Simulation summary

Crystal & Symmetry & System & experimental value & Method & Remark & ΔHf [eV per atom] \\
\hline
trigonal In₄N₃As & P3m1, no. 156 & - & - & SevenNet-l3i5 (machine-learned potential) & - & 0.1 \\
rhombohedral GaNbCS & R3m, no. 160 & - & - & DFT (PBEsol) & - & -0.3 \\
trigonal Al₆N₅P & P3m1, no. 156 & - & - & PET-OMAD-S (machine-learned potential) & - & -1.2 \\
Cr3NbN4 & P4/mmm & - & - & revPBE & - & -0.7 \\
monoclinic W₃MoSe₆Te₂ & Pm, no. 6 & - & - & r2SCAN meta-GGA & doubtful: it includes the strain energy of another functional's geometry & -0.5 \\
tetragonal YScGa₄Al₂N₈ & I4̄m2, no. 119 & - & - & PET-OMAD-S (machine-learned potential) & - & -1.0 \\
trigonal ordered Ge₀.₂₅Si₀.₇₅ & P3m1, no. 156 & - & - & DFT-LDA & doubtful: it includes the strain energy of another functional's geometry & 0.0 \\
CsNaPb2F6 & R3 & - & - & DFT (PBEsol) & - & -2.4 \\
hexagonal copper thiogallate & P6₃/mmc, no. 194 & - & - & DFT (PBE) & - & -0.4 \\
ilmenite-type zinc tin trioxide & R3̄, no. 148 & - & - & SevenNet-0 (machine-learned potential) & - & -1.6 \\
cubic Ag₃CdNiSe₄ & P4̄3m, no. 215 & ferromagnetic order & - & DFT (PBE) & - & -0.1 \\
monoclinic CoCu₂Al & P2/m, no. 10 & - & - & DFT (PBE) & - & -0.1 \\
monoclinic ordered Sb₂Se₀.₅S₀.₅ & Pc, no. 7 & - & - & r2SCAN meta-GGA & doubtful: it includes the strain energy of another functional's geometry & 0.0 \\
orthorhombic AuGaGeTe₄ & Aem2, no. 39 & - & - & PET-MAD-S 1.6 (machine-learned potential) & - & -0.1 \\
monoclinic ordered PbS₀.₄Se₀.₆ & C2/m, no. 12 & - & - & r2SCAN meta-GGA & - & -0.7 \\
trigonal Hg₆S₂Se₃Te & P3m1, no. 156 & - & - & r2SCAN+SOC & doubtful: it includes the strain energy of another functional's geometry & -0.2 \\
Ga2NP & Amm2 & - & - & PBE+D3(BJ) & - & 0.0 \\
monoclinic PtNiGeSi & Pm, no. 6 & - & - & DFT (PBE) & - & -0.5 \\
CuNiMnO4 & Cmcm & - & - & PBE+U & - & -1.2 \\
rhombohedral BiIn₂GaO₆ & R3, no. 146 & - & - & r2SCAN meta-GGA & doubtful: it includes the strain energy of another functional's geometry & -1.7 \\
ZrTa3C4 & C2/m & - & - & r2SCAN meta-GGA & - & -0.8 \\
delta′-NbN & P63/mmc & started as P63/mmc & NbN (phase not stated): formation enthalpy = -237.7 kJ/mol (298 K) & SevenNet-l3i5 (machine-learned potential) & - & -1.1 \\
monoclinic MgSnGe₂Sb₄ & Cm, no. 8 & - & - & DFT (PBE) & doubtful: it includes the strain energy of another functional's geometry & 0.1 \\
monoclinic CdMg₅O₆ & Cm, no. 8 & - & - & MACE-MPA-0 (machine-learned potential) & - & -2.5 \\
monoclinic Sc₂AlGa₃N₆ & P2/m, no. 10 & - & - & DFT (PBEsol) & - & -0.9 \\
orthorhombic CuFeSeTe & Pmm2, no. 25 & - & - & rev-vdW-DF2 & - & -0.1 \\
monoclinic Y₆InAlN₈ & C2/m, no. 12 & - & - & PET-MAD-S 1.6+D3(BJ) (machine-learned potential) & - & -1.7 \\
rhombohedral Fe₃PbSn & R3̄m, no. 166 & - & - & SevenNet-l3i5 (machine-learned potential) & - & 0.0 \\
monoclinic RuIrO₄ & P2₁/c, no. 14 & - & - & r2SCAN meta-GGA & - & -1.0 \\
orthorhombic ordered TaAs₀.₅P₀.₅ & Imm2, no. 44 & - & - & r2SCAN meta-GGA & - & -0.8 \\
cubic perovskite yttrium monoaluminate & - & - & YAlO3 (perovskite, Pnma): formation enthalpy = -1813.4 kJ/mol (298 K) & DFT (PBEsol) & - & -3.3 \\
orthorhombic Pb₂GaNbO₆ & Amm2, no. 38 & - & - & DFT (PBEsol) & - & -1.9 \\